crystal; system; method; remark; result
polar orthorhombic (Pca21) HfO2 with Yb on 12.5% of the cation sites and compensating vacancies on 3.12% of the O sites; stress-free, one quasi-random Hf28Yb4O62 cell; HSE06; "not checked against measurements; 4f levels left out"; calculated bandgap (counting any defect levels) 5.44 eV
gallium-doped ZrO2 in the polar Pca2_1 phase, Ga on 6.25% of cation sites with compensating V_O on 1.56% of O sites; (001) film at +2% biaxial strain, one quasi-random Zr30Ga2O63 cell; HSE06 on r2SCAN+rVV10 geometries; not checked against measurements; calculated bandgap (counting any defect levels) 5.03 eV
5-layer stack of BN in Ab Bc Cb Ba Ac stacking; sites lettered from the bottom, anions in capitals; rev-vdW-DF2 with spin-orbit coupling; not checked against measurements; calculated bandgap 4.02 eV
polar orthorhombic (Pca21) HfO2 with Al on 12.5% of the cation sites and compensating vacancies on 3.12% of the O sites; stress-free, one quasi-random Hf28Al4O62 cell; HSE06 on r2SCAN+rVV10 geometries; "not checked against measurements; a more distorted form of the stress-free polar phase is lower"; calculated bandgap (counting any defect levels) 5.51 eV
tetragonal (P42/nmc) ZrO2 with Ge on 25% of the cation sites; stress-free, one quasi-random Zr24Ge8O64 cell; HSE06; "not checked against measurements; the tetragonal cell is distorted, and is tetragonal only on average"; calculated bandgap (counting any defect levels) 5.12 eV
Ruddlesden-Popper Sr3Ti2O7 supercell (2 f.u.) containing 1 La on the Sr sublattice and 1 Al on the Ti sublattice; lowest arrangement found, stress-free, space group Amm2; HSE06 on r2SCAN+rVV10 geometries; not checked against measurements; calculated bandgap 3.53 eV
layered hexagonal AlN with buckling suppressed by constraint; clamped to the wurtzite phase's (0001) plane at +3% biaxial strain; r2SCAN+rVV10; the same calculation in HSE06 missed its lab check; calculated bandgap 4.16 eV
180° polarization domain wall on (21-30) in wurtzite-structure BeO; an IDB* with a kink every 2½ cells, whose step moves those kinks, at -2% biaxial strain across the polar axis; HSE06 on r2SCAN+rVV10 geometries; "not checked against measurements; small changes of the gap are unreliable"; "calculated bandgap (of a single domain, on the supercell's k-mesh) 9.96 eV; calculated bandgap (with the walls, on the supercell's k-mesh) 9.97 eV; ΔE_VBM relative to a single domain -0.02 eV; CBM relative to the single-domain CBM 0.00 eV"